Calculated properties

compound	space group	method	remark	formation energy from the elements [eV/atom]
ordered Na0.5Li0.5AuTe	P-3m1	DFT (PBE)	-	-0.51
La2Ag2V3O10	I4/mmm	PBE+U	-	-2.52
Rb2PbGeO4	C2	DFT (PBEsol)	-	-1.51
ReSSe	Imm2	DFT (PBE)	doubtful: it includes the strain energy of another functional's geometry	-0.24
RuNiAl2	P4mm	DFT (PBEsol)	-	-0.67
Hf2ZrC3	P-3m1	DFT (PBE)	doubtful: it includes the strain energy of another functional's geometry	-0.97
RuCu3	P4/mmm	DFT-LDA	-	0.19
Pb5S2SeTe2	R3m	MACE-MPA-0 (machine-learned potential)	-	-0.35